We ran HSE on He migration by the interstitial mechanism in HfO2 (space group Pca21) (path: the lowest for long-range travel along one line, charge 0) (remark: a rival form or path lies close; not checked against measurements) and found that its lowest principal value of the migration dipole tensor, P_saddle − ⟨P_ground⟩ with the ground state averaged over its orientations (positive when it dilates the lattice) is -1.8 eV, its second-largest eigenvalue of the migration dipole tensor P_sad − ⟨Pgs⟩, ground state averaged over its orientations, positive sign for dilation is 6.0 eV and its maximum eigenvalue of the elastic dipole difference P_saddle − ⟨Pgs⟩, with ⟨ ⟩ the average over orientations (positive = expansive) is 16.0 eV.